{"formula": "Mg₂NbRh₄In", "sg": "#123", "case": "neutral indium on the niobium site (InNb), pure-element reservoirs, 32-atom supercell", "xc": "MACE-MPA-0 (machine-learned potential)", "defect formation energy [eV]": -0.15}
{"formula": "Ag₃VSe₄", "sg": "#215", "case": "neutral vacant vanadium site (Va_V), pure-element reservoirs, 32-atom supercell", "xc": "HSE06", "remark": "doubtful: it includes the strain energy of another functional's geometry", "defect formation energy [eV]": 7.71}